Simulation summary

AgMgVCl6 (P-31c); r2SCAN+U; 4d-projected electron count per Ag site in the occupied bands: 9.9; occupied Ag 4d band centre relative to the VBM: -1.57 eV; 3d-projected electron count per V site in the occupied bands: 3.4; occupied V 3d band centre relative to the VBM: -2.06 eV; 3p-projected electron count per Cl site in the occupied bands: 5.6; occupied Cl 3p band centre relative to the VBM: -2.74 eV
Ca(NH3)2(BH4)2 (Pbcn); r2SCAN+rVV10 shifted to the HSE06 gap; lowest photon energy with direct absorption coefficient α_dir ≥ 1 μm⁻¹: 7.23 eV; computed absorption onset energy minus bandgap: 0.06 eV; lowest photon energy with direct absorption coefficient α_dir ≥ 10 μm⁻¹: 7.80 eV; α_direct at λ = 589 nm: 0.00 per μm; ideal solar cell efficiency η (thickness L = 0.5 μm, direct absorption): 0.0 %
tetragonal Ru(CO)6(BF4)2 (#87); r2SCAN+rVV10; me*: 9.00 m0
orthorhombic BaEuMgSb2 (#36); r2SCAN+rVV10; absolute value of the nuclear quadrupole coupling constant of europium: 144 MHz; highest ν_NQR(Eu): 43.2 MHz; principal component of the electric field gradient at the magnesium site: 0.82 ×10²¹ V/m²; EFG asymmetry (Mg): 0.95; absolute value of the nuclear quadrupole coupling constant of magnesium: 3.96 MHz; highest ν_NQR(Mg): 1.06 MHz